Simulation summary

[DFT-r2SCAN] monoclinic Ge4 Pd3 Ru1 in Pm, monoclinic: shortest distance from Ru to its first shell of neighbours = 2.439 Å, longest distance from Ru to its first shell of neighbours = 2.600 Å